Calculated properties

r²SCAN run on Cu2CdGeSe4 (Fmm2, #42) finished: average volume per atom = 23.1 Å³/atom
MACE-MPA-0 (machine-learned potential) run on Cu2CdSiS4 (Pmn21, #31), point defect Co_Cd, 1 in 4 finished: substitution energy = 1.21 eV
GAM run on Ta5V2C7 (R-3m), W substituting for Ta (site 3 of 3), 20% W finished: density of states within about 0.4 eV of the Fermi energy = 0.438 states/eV per atom
MACE-MPA-0 (machine-learned potential) run on ordered In0.75Ga0.25As (Amm2, #38), point defect Ge_As (site 4 of 5), 1 in 16 finished: substitution energy = 0.80 eV
WC run on BaPd2SnSb (P21/m, #11), (010) face, 9.3 Å film (remark: doubtful) finished: density of states within about 0.2 eV of the Fermi energy = 0.686 states/eV per atom
OFR2 run on HfZr3NbN5 (Cm, #8), point defect C_N (site 5 of 5), 1 in 15 (remark: doubtful: it includes the strain energy of another functional's geometry) finished: substitution energy = 1.24 eV
PET-OMat-S (machine-learned potential) run on Ni2Cu2Al2In (Amm2) finished: average volume per atom = 13.5 Å³/atom
DFT-LDA run on rutile-type SiO2, point defect Na_Si, 12.5% Na (remark: doubtful: the moment doesn't fit the electron count, so bands are partly filled on this k-mesh) finished: total spin moment per cell = 1.253 μB, maximum spin magnetic moment on a single atom = 0.368 μB
GGA-PBEsol run on USb2 (P4/nmm, #129), point defect Ge_Sb (5-fold site), 1 in 16 finished: a-axis lattice constant = 4.241 Å, cell parameter along the c axis = 8.444 Å, ⟨dNN⟩ (dopant site, 5-fold coordination) = 3.029 Å, volume change per atom = -1.395 %
HSE12s run on Ni3Ga7 (Im-3m, #229), point defect Fe_Ni, 1 in 12 finished: density of states within about 0.4 eV of the Fermi energy = 0.236 states/eV per atom
DFT-LDA run on TaMo2S6, 2D slab finished: electron work function = 6.06 eV
r²SCAN run on Ga2V2O7 (C2/m, #12) finished: E_f = -2.32 eV/atom